DFT results

Zr3ON (space group R-3)
functional: r2SCAN+SOC
density of states within about 0.2 eV of the Fermi level: 0.459 states/eV per atom

Ta5Mo3 (space group Im-3m)
functional: EAM (force field)
longitudinal speed of sound in a polycrystal: 4.677 km/s
transverse speed of sound in a polycrystal: 2.360 km/s
elastic Debye temperature: 306.3 K